{"compound": "hexagonal strontium beryllium germanide SrBeGe", "space_group": "P6₃/mmc, No. 194", "method": "r2SCAN+rVV10", "energy of formation [eV/atom]": -0.5}
{"compound": "orthorhombic copper cobalt oxide CuCo₃O₄", "space_group": "Cmce, No. 64", "method": "r2SCAN+U", "energy of formation [eV/atom]": -1.1}
{"compound": "tetragonal sodium indium chloride NaInCl₂", "space_group": "P4/mmm, No. 123", "method": "r2SCAN+rVV10", "energy of formation [eV/atom]": -1.5}
{"compound": "hexagonal strontium indium carbide SrIn₂C₄", "space_group": "P6/mmm, No. 191", "method": "r2SCAN+rVV10", "energy of formation [eV/atom]": -0.2}
{"compound": "tetragonal In-Ga compound InGa", "space_group": "P4/mmm, No. 123", "system": "spin-restricted", "method": "DFT (r2SCAN)", "energy of formation [eV/atom]": 0.1}
{"compound": "orthorhombic rubidium copper vanadium sulfide RbCu₂VS₄", "space_group": "Ama2, No. 40", "method": "r2SCAN+rVV10", "energy of formation [eV/atom]": -1.0}
{"compound": "NiAs-type zirconium monotelluride", "method": "r2SCAN+rVV10", "energy of formation [eV/atom]": -1.0}
{"compound": "trigonal zirconium monoiodide", "space_group": "P3̄m1, No. 164", "method": "rev-vdW-DF2", "energy of formation [eV/atom]": -0.6}
{"compound": "hexagonal Ti-Au-Al compound TiAuAl", "space_group": "P6₃/mmc, No. 194", "method": "DFT (r2SCAN)", "energy of formation [eV/atom]": -0.6}
{"compound": "sulvanite Cu₃VS₄", "space_group": "P4̄3m, No. 215", "method": "DFT (r2SCAN)", "energy of formation [eV/atom]": -0.7}
{"compound": "LuHf2Rh2Sb3", "space_group": "P3m1", "method": "DFT (r2SCAN)", "energy of formation [eV/atom]": -1.0}
{"compound": "BaZn2S3", "space_group": "Pmn21", "method": "DFT (r2SCAN)", "energy of formation [eV/atom]": -1.3}